Simulation summary

| compound | space group | system | method | remark | result |
|---|---|---|---|---|---|
| [Y(C2H7O7P2)(H2O)6]2+ in water | - | square antiprismatic, singlet, ligand bound by 2 phosphoryl O, protonated at alcohol O and phosphoryl O ×3; ligand, in any protonation state: 1-hydroxyethane-1,1-diphosphonate | B3LYP-D4/C-PCM with no outer waters | - | shortest bond length from Y to the ligand's phosphoryl O 2.276 angstrom; longest Y–O_phosphoryl bond length 2.341 angstrom; shortest yttrium–water bond length 2.418 angstrom; maximum Y–O(water) bond length 2.426 angstrom |
| otherwise bare GaN(11-20) | - | reaction N2H4(g) + C2H5* → N2H3* + C2H6(g) (exchange with a surface group; the molecule's H atom bonds to the surface group's C atom, and the rest of the molecule stays on the surface) at a surface Ga atom, neighbouring N capped by H, 1.14 nm² simulation cell | r2SCAN+rVV10 | - | transition-state Bader charge of the reacting C atom -0.63 e; transition-state Bader charge of the reacting N atom -0.82 e; transition-state Bader charge of the reacting H atom 0.36 e |
| baddeleyite-type HfO2 | - | S–vacancy defect pair (S_O–Va_O), charge -1, spin 1/2, on the O site with 3 Hf at a mean 2.08 Å and the O site with 3 Hf at a mean 2.08 Å, about C1 symmetry, nucleus: Hf with 7 O at 2.05 to 2.24 Å, 3.38 Å from the atom with the most spin | r2SCAN on HSE06 geometries | this charge is never the stable one | local spin population from Voronoi analysis 0.017 electrons |
| Y/V co-substituted Pca2₁ HfO2 (Y on 9.38% of cation sites, V on 9.38% of cation sites) | - | fully relaxed Hf26Y3V3O64 supercell, one special quasi-random structure | r2SCAN meta-GGA | the polar phase is strongly distorted; the cell is held, and may deform if free; linear only in small fields; functionals disagree widely | orientationally averaged static dielectric constant, clamped cell 31.7; static dielectric constant along the long a axis at fixed strain 24.7; low-frequency dielectric constant along [010], clamped cell 32.7; ε33^S (static, polar axis c) 37.6 |
| gas-phase abstraction MoH2(EtCp)2 + OH → MoH2(cyclo[C(CHCH3)CHCHCHCH])(EtCp) + H2O | - | - | PBE0-D3(BJ)//ωB97X-D3(BJ) | the same calculation in ωB97M-V missed its lab check on activation energies | enthalpy of activation at 298 K (doublet pathway, from separated reactants) -53.2 kJ mol⁻¹ |
| the aqueous cleavage of the Hf-O bond of HfF3-OHf(OH)3 (a cluster model of HfO2) by HF2⁻ | - | 3 further explicit waters, etchant at 1 mol/L, a path on which the metal first binds the new group | r2SCAN-D4/SMD//B3LYP-D4 | this method missed its lab check; includes the metal's uptake of water; the metal may hold too few waters; forms with a further bridge, which can be much lower, were left out | ΔG of the product complex vs. separated reactants (25 °C) -186.6 kJ mol⁻¹ |
| redox couple [PtCl(OH)3(H2O)2] + 2 e⁻ ⇌ [PtCl(OH)3]²⁻ + 2 H2O (aq) | - | - | LC-ωPBE-D3(BJ)/SMD//B3LYP-D4 with no outer waters and a literature proton hydration energy | the same calculation in ωB97M-V/SMD missed its lab check; the method's mean absolute error on like measurements is 0.44 V | standard reduction potential vs. SHE 0.49 V |
| O–O-preserving pathway for Hf–N cleavage by H2O2(aq) in a HfF3-NHHf(OH)3 cluster representing the oxidized surface of hafnium nitride | - | with 3 extra explicit water molecules and 1 M etchant, route where the new group first attaches to the metal | ωB97M-V/SMD//B3LYP-D4 | this method missed its lab check; includes the metal's uptake of water; the metal may hold too few waters; forms with a further bridge, which can be much lower, were left out | ΔE_elec of the product complex vs. separated reactants -330.4 kJ mol⁻¹ |
| glassy InGaZnO4 | - | reaction In-O + NH3 → In-NH2 + H-O of one molecule with one In-O bond, at one 2.27 Å bond picked for a low product, with the attacked In bonded to 5 O, and the leaving O to 1 Ga, 2 Zn and 1 In at angles of 90°, 95° and 118° to the bond | r2SCAN+rVV10 | not checked against measurements; a learned potential made the glass; other bonds change too; the search is unsure in glasses with a metal; includes a lasting rearrangement of the glass | energy of the pre-reaction complex relative to the gas-phase molecule and the bare glass -0.27 eV |
| TiF2 adsorbed on Al-terminated γ-TiAl(110) precovered with 17.5 Al per nm² | - | supercell area of 1.37 nm² | RPBE//rev-vdW-DF2 | the same calculation in rev-vdW-DF2 missed its lab check on clean surfaces | E_form (ref. Ti(s), HF(g), H2(g)) -3.13 eV |
| amorphous Ga-Zn oxide (Ga:Zn = 5:1) | - | H atom (neighbours Ga at 1.69 Å (which has 4 O), Ga at 1.87 Å (3 O); nearest O at 2.54 and 2.59 Å) at an O vacancy holding two H (charge 0; as two H on metals; the missing O was bonded to 2 Ga and 1 Zn; nearest metals Ga at 1.7 Å, Ga at 1.9 Å, Zn at 2.0 Å, Ga at 3.0 Å and Ga at 3.2 Å) | HSE06 on r2SCAN geometries | such values missed their lab check, which had only other elements; a learned potential made the glass | ²H quadrupole coupling constant C_Q 0.060 MHz; EFG tensor asymmetry 0.21 |
| RuAl | #221 | random substitution of aluminum by titanium, concentration 6% on the aluminum sublattice, 2.8 per 100 sites overall | LDA on PBEsol geometries | - | electronic density of states at the Fermi energy, N(EF) 0.78 states/(eV atom) |
| initially bare Si(111), with adatoms and rest atoms (2×2), after adsorbing 3.9 Br per nm² | - | removal of one surface atom as SiBr4(g), 1.53 nm² cell | r2SCAN+rVV10 | not checked against measurements; an upper bound | lowest-energy removal cost among the sites examined, any ligands taken off the surface 5.33 eV |
| rutile GeO2 | - | Sr-for-Ge substitution (Sr_Ge) | DD-RSH-CAM | a charge may not be stable; the host's gap may be too wide | charge-state transition level (0/−) referenced to the VBM 2.01 eV; charge-state transition level (0/−) under the CBM 3.18 eV; charge-state transition level (−/2−) referenced to the VBM 2.08 eV; charge-state transition level (−/2−) under the CBM 3.11 eV |
| quartz (SiO2) | #154 | Hf–F defect pair (Hf_Si–F_i), overall spin moment 0 μB when the defect charge is +1, 1 μB when it is 0, metastable arrangement when it is +1 | HISS | the same atoms are lower as another defect; a lower electronic state was found; such values missed their lab check | vertical transition energy for radiative electron capture, initial charge state +1 2.93 eV; vertical excitation energy from the VBM to the defect level, initial charge state +1 6.05 eV |
| dissociative ionization of gaseous Ta(NH2)5 to Ta(NH2)4⁺ + NH2 + 2e⁻ by electron impact | - | - | CCSD(T)//ωB97X-D3(BJ) | not checked against measurements | thermochemical threshold at 0 K 8.66 eV |